| compound | theory | remark | ΔE of reaction with adsorbates at infinite separation [eV] |
|---|---|---|---|
| reaction SiH2Cl2* → SiH2Cl* + Cl* on Si-terminated ZrSi2(021) (axes c < a < b) | rev-vdW-DF2 | not checked against measurements | -1.54 |
| the reaction MoO(EtCp)* → Mo(EtCp)* + O* on Mo(110) | optB88-vdW//rev-vdW-DF2 | this method puts whole depositions too far uphill | 0.07 |